* Li2SrSiS4 in I-42m, No. 121: HSE06 computed VBM–CBM gap 3.8 eV [measured: band gap = 3.94 eV (tetragonal)]
* RaSr7Cu16Si8Se32 in I222: r2SCANh computed VBM–CBM gap 2.0 eV
* ZrBe8Sn7As16 in I-4: r2SCANh computed VBM–CBM gap 1.4 eV
* Hg3BeSe4 in I-42m, No. 121: HSE06+D3 computed VBM–CBM gap 0.9 eV
* NbNiGe in Pnma, No. 62: r2SCAN computed VBM–CBM gap 0.0 eV
* Ag8GaAl7O16 in P1, No. 1: r2SCANh computed VBM–CBM gap 2.1 eV
* cuspidine-type Gd4Ga2O9: HSE06 computed VBM–CBM gap 5.2 eV
* Ca16AlSn14TaO48 in P-1, No. 2, nonmagnetic calculation: r2SCANh computed VBM–CBM gap 4.3 eV
* Cu3ScSe3 in R-3, No. 148: HSE06 computed VBM–CBM gap 1.7 eV
* MgHgZn2S4 in I-42m: HSE06 computed VBM–CBM gap 2.7 eV
* Ba4Nb2O9 in P63/m: HSE06 computed VBM–CBM gap 5.2 eV
* Ta2TcOs in Fm-3m: r2SCAN computed VBM–CBM gap 0.0 eV
* wurtz-stannite Li2CdSiS4: G0W0 with spin-orbit coupling computed VBM–CBM gap 4.6 eV [measured: band gap = 3.76 eV (orthorhombic)]
* Ca3Pd2Sn2 in Pbcm, No. 57: HSE06 computed VBM–CBM gap 0.0 eV
* In2(CN2)3 in R-3c, No. 167: HSE06 computed VBM–CBM gap 3.4 eV
* W24Mo7Sb in Fm-3m, No. 225: r2SCAN computed VBM–CBM gap 0.0 eV